Within CCSD(T)//ωB97X-D3(BJ), gaseous NHSiMe3 (name: trimethylsilylaminyl radical) (remark: not checked against measurements) is found to have an IP_vert of 9.74 eV, an ionization energy (adiabatic, cation rearranged) of 5.68 eV, a vertical electron affinity (VEA) of 1.44 eV and an anion vertical electron detachment energy (VEDE) of 2.27 eV.

gaseous HfCl4(thf) (name: tetrachloro(tetrahydrofuran)hafnium) was studied in PBE0-D3(BJ)//ωB97X-D3(BJ) (remark: not checked against measurements), where its IP_vert equals 10.27 eV, its adiabatic ionization energy (AIE) equals 9.44 eV, its vertical electron affinity (VEA) equals 0.26 eV, its adiabatic electron affinity Eea equals 0.58 eV and its anion vertical electron detachment energy (VEDE) equals 1.40 eV.

gaseous WCp(NO) (name: (cyclopentadienyl)(nitrosyl)tungsten) was studied in PBE0-D3(BJ)//ωB97X-D3(BJ) (remark: not checked against measurements; a ground state's spin is unsure), where its IP_vert equals 6.69 eV, its adiabatic ionization energy (AIE) equals 6.52 eV, its vertical electron affinity (VEA) equals 1.23 eV and its adiabatic electron affinity Eea equals 1.33 eV.

Within ωB97M-V//ωB97X-D3(BJ), gaseous CoCp(CO)2 (name: dicarbonyl(cyclopentadienyl)cobalt) (remark: unsure, as CCSD(T) disagrees; the double hybrid and the other functionals disagree) is found to have an IP_vert of 7.36 eV.

Within ωB97M-V//ωB97X-D3(BJ), gaseous Zr(SH)4 (name: tetrakis(sulfanyl)zirconium) (remark: not checked against measurements) is found to have an IP_vert of 9.92 eV, an adiabatic ionization energy (AIE) of 9.12 eV, a vertical electron affinity (VEA) of 1.13 eV, an adiabatic electron affinity Eea of 1.71 eV and an anion vertical electron detachment energy (VEDE) of 2.01 eV.

gaseous BCl3 (name: boron trichloride) was studied in CCSD(T)//ωB97X-D3(BJ), where its IP_vert equals 11.77 eV and its adiabatic ionization energy (AIE) equals 11.54 eV.

Within B2GP-PLYP-D3(BJ)//ωB97X-D3(BJ), gaseous MoCl(PMe3) (name: chloro(trimethylphosphine)molybdenum) (remark: not checked against measurements) is found to have an IP_vert of 7.18 eV and an adiabatic ionization energy (AIE) of 6.40 eV.

Within ωB97M-V//ωB97X-D3(BJ), gaseous MoCl5 (name: molybdenum pentachloride) (remark: not checked against measurements; unsure, as CCSD(T) disagrees) is found to have an IP_vert of 9.56 eV.

gaseous MoCp2F2 (name: bis(cyclopentadienyl)difluoromolybdenum) was studied in r2SCAN-D4//ωB97X-D3(BJ) (remark: not checked against measurements), where its IP_vert equals 6.50 eV, its adiabatic ionization energy (AIE) equals 6.17 eV and its adiabatic electron affinity EA_ad (anion undergoes rearrangement) equals 1.10 eV.

Within r2SCAN-D4//ωB97X-D3(BJ), gaseous SiH(NH2) (name: amidohydridosilicon) (remark: not checked against measurements) is found to have an IP_vert of 8.60 eV and an adiabatic ionization energy (AIE) of 8.23 eV.

gaseous CuEt (name: ethylcopper) was studied in r2SCAN-D4//ωB97X-D3(BJ) (remark: not checked against measurements), where its IP_vert equals 8.27 eV, its adiabatic ionization energy (AIE) equals 8.05 eV, its vertical electron affinity (VEA) equals 0.45 eV, its adiabatic electron affinity Eea equals 0.49 eV and its anion vertical electron detachment energy (VEDE) equals 0.54 eV.

gaseous HfF3(NMe2) (name: (dimethylamido)trifluorohafnium) was studied in r2SCAN-D4//ωB97X-D3(BJ) (remark: not checked against measurements), where its IP_vert equals 8.84 eV, its adiabatic electron affinity Eea equals 0.10 eV and its anion vertical electron detachment energy (VEDE) equals 1.68 eV.

Within ωB97M-V//ωB97X-D3(BJ), gaseous CaCl (name: calcium monochloride) (remark: not checked against measurements) is found to have an IP_vert of 5.93 eV, an adiabatic ionization energy (AIE) of 5.89 eV, a vertical electron affinity (VEA) of 1.16 eV, an adiabatic electron affinity Eea of 1.23 eV and an anion vertical electron detachment energy (VEDE) of 1.24 eV.

gaseous HfCl2(OMe) (name: dichloro(methoxo)hafnium) was studied in B2GP-PLYP-D3(BJ)//ωB97X-D3(BJ) (remark: not checked against measurements), where its IP_vert equals 7.34 eV, its adiabatic ionization energy (AIE) equals 7.09 eV, its vertical electron affinity (VEA) equals 0.92 eV, its adiabatic electron affinity Eea equals 0.95 eV and its anion vertical electron detachment energy (VEDE) equals 1.04 eV.

Within B2GP-PLYP-D3(BJ)//ωB97X-D3(BJ), gaseous InH2(iPr) (name: dihydrido(isopropyl)indium) (remark: not checked against measurements) is found to have an IP_vert of 8.81 eV, an adiabatic ionization energy (AIE) of 7.76 eV, a vertical electron affinity (VEA) of 0.17 eV, an adiabatic electron affinity Eea of 0.46 eV and an anion vertical electron detachment energy (VEDE) of 1.12 eV.

Within B2GP-PLYP-D3(BJ)//ωB97X-D3(BJ), gaseous VCp2 (name: bis(cyclopentadienyl)vanadium) is found to have an IP_vert of 6.57 eV.

Within r2SCAN-D4//ωB97X-D3(BJ), gaseous WCpH2 (name: (cyclopentadienyl)dihydridotungsten) (remark: not checked against measurements; a ground state's spin is unsure) is found to have an IP_vert of 7.40 eV, an adiabatic ionization energy (AIE) of 6.73 eV, a vertical electron affinity (VEA) of 0.83 eV and an adiabatic electron affinity Eea of 0.85 eV.

gaseous Mo(CO)2(NO) (name: dicarbonyl(nitrosyl)molybdenum) was studied in ωB97M-V//ωB97X-D3(BJ) (remark: not checked against measurements; the double hybrid and the other functionals disagree), where its IP_vert equals 7.04 eV.

gaseous SnCl2(NEtMe) (name: dichloro(ethylmethylamido)tin) was studied in B2GP-PLYP-D3(BJ)//ωB97X-D3(BJ) (remark: not checked against measurements), where its IP_vert equals 8.85 eV, its vertical electron affinity (VEA) equals 2.48 eV, its adiabatic electron affinity Eea equals 3.08 eV and its anion vertical electron detachment energy (VEDE) equals 3.70 eV.

Within CCSD(T)//ωB97X-D3(BJ), gaseous BaMe2 (name: dimethylbarium) (remark: not checked against measurements) is found to have an IP_vert of 6.94 eV, an adiabatic ionization energy (AIE) of 6.27 eV, a vertical electron affinity (VEA) of 0.54 eV, an adiabatic electron affinity Eea of 0.61 eV and an anion vertical electron detachment energy (VEDE) of 0.61 eV.

Within r2SCAN-D4//ωB97X-D3(BJ), gaseous CoH(CO)2 (name: dicarbonylhydridocobalt) (remark: not checked against measurements) is found to have an IP_vert of 8.76 eV, an adiabatic ionization energy (AIE) of 7.79 eV and a vertical electron affinity (VEA) of 1.21 eV.

gaseous AsS2 (name: arsenic disulfide) was studied in ωB97M-V//ωB97X-D3(BJ) (remark: not checked against measurements; spin-contaminated), where its IP_vert equals 9.28 eV.

Within B2GP-PLYP-D3(BJ)//ωB97X-D3(BJ), gaseous ZrClBr (name: bromochlorozirconium) (remark: not a one-electron transition, so may not be a spectrum's first strong band) is found to have an IP_vert of 7.47 eV.

Within PBE0-D3(BJ)//ωB97X-D3(BJ), gaseous SnCl(OH) (name: chloro(hydroxo)tin) (remark: not checked against measurements) is found to have an IP_vert of 10.11 eV, an adiabatic ionization energy (AIE) of 9.65 eV, a vertical electron affinity (VEA) of 0.87 eV, an adiabatic electron affinity Eea of 1.09 eV and an anion vertical electron detachment energy (VEDE) of 1.22 eV.